DFT results

Task: estimate the r2SCAN result for the (10-10) facet of TiSi₁₅C₁₆ [No. 156].
Answer: DFT-r2SCAN N₂ adsorption energy -0.66 eV